Calculated properties

Calculations on the (11-20) surface of TiCu [P-6m2] (7.9 Å film) with DFT (LDA) yield a work function of 3.04 eV.